First-principles data

ordered W$_{0.25}$Mo$_{0.75}$N in P$\bar{6}$m2, neutral molybdenum-on-tungsten antisite defect, 32 atoms per supercell, pure elements as reference / rev-vdW-DF2 (remark: doubtful: it includes the strain energy of another functional's geometry) / formation energy: -0.25 eV